First-principles data

InGeTe3 [R-3]; r²SCAN+rVV10; largest principal effective mass of holes 1.01 mₑ; splitting between the top two valence bands at the VBM 0.43 eV; closest approach in energy of the next band to the lowest conduction band in the vicinity of the CBM 0.38 eV; closest approach in energy of the top valence band to the next lower band around the VBM 0.00 eV; hole Fermi surface complexity factor 12.8
Na6Te5 [R-3m]; r²SCAN; calculated minimum vertical gap between the valence and conduction bands 0.24 eV
Li2TaP2 [P-3m1]; the learned potential PET-MAD, at its own relaxed structure and not DFT's; mean atomic volume of the MLFF-optimized structure 15.53 A^3/atom; formation energy ΔEf with structures relaxed and evaluated by a machine-learned interatomic potential -0.727 eV/atom; MLIP energy above competing phases (MLIP-relaxed structures) 121 meV atom⁻¹
TaW2 [P-3m1]; r²SCAN; enthalpy of formation -0.09 eV/atom